DFT results

Within hybrid DFT (HSE06), Cs2LiAuF6 in I4/mmm (+6.75% shear strain between [110] and [001]) is found to have a computed minimum direct band gap of 3.891 eV. Within hybrid DFT (HSE06), TlInSeCl6 in I-4 is found to have a computed minimum direct band gap of 3.152 eV. Within DFT-LDA, SnGeSeTe in Pm (remark: doubtful: the gap is so narrow that the bands may be crossed or inverted) is found to have a computed minimum direct band gap of 0.195 eV. Cd2GeSe4 in I-42m was studied in hybrid DFT (HSE06), where its computed minimum direct band gap equals 2.382 eV.